compound & space group & method & shear modulus [GPa] & Young's modulus [GPa] \\
\hline
VRh₃Ge₄ & Pm & r2SCAN meta-GGA & 58 & 153 \\